Computed values

PET-OMat-S (machine-learned potential) run on NiCoHfSi2 (space group #119), (110) plane strained biaxially by +1.2% finished: energy relative to the unstrained cell = 4.008 meV/atom, mean in-plane stress, positive in tension = 3.983 GPa
r²SCAN+rVV10 run on MnBr2 (space group #12), (001) plane strained biaxially by +1.6% finished: net magnetic moment = 0.00 μB per atom